Computed values

According to r2SCAN, with a whole hole, Ni₂Pd₄Cu₃ (I4/mmm) (element: Ni, hole: whole) has a full-core-hole (FCH) Ni 1s photoabsorption cross section at the lowest-energy peak of 0.0274 Mb.